DFT results

1. an extra Ba atom in amorphous La2O3, charge +2, mean over cells: r²SCAN (remark: a learned potential made the glass) Bader charge of Ba at the migration saddle point 1.46 e, total magnetic moment at the transition state of migration 0.0 μ_B, NN distance of Ba (migration transition state, TS) 2.42 angstrom, distortion energy of the amorphous matrix at the saddle point for migration 3.59 eV